Compound & Space group & Functional & Electronic band gap used (HSE06 hybrid functional, spin-orbit effects included) [eV] \\
\hline
HfGeTe4 & Cmc21 & r2SCAN's bands fitted to HSE06's (with spin-orbit coupling) & 0.46 \\
ScInO3 & P63cm & r2SCAN's bands fitted to HSE06's (with spin-orbit coupling) & 3.47 \\